formula & symmetry & method & G_VRH [GPa] & VRH-averaged elastic modulus E [GPa] \\
\hline
PdPtTe2Se2 & No. 10 & PET-OMat-S (machine-learned potential) & 21.60 & 56.27 \\